Computed values

AgSc2Au in Fm-3m, no. 225 by DFT-PBEsol → density of states within about 0.2 eV of the Fermi level 0.802 states/eV per atom, mean Fermi velocity 4.079 10⁵ m/s, Drude plasma energy (mean over directions) 4.563 eV, resistivity times mean free path, ρλ (mean over directions) 11.21 10⁻¹⁶ Ω m²
Rh3Cd2Sb in P-3m1, no. 164 by DFT (r2SCAN) → density of states within about 0.2 eV of the Fermi level 0.619 states/eV per atom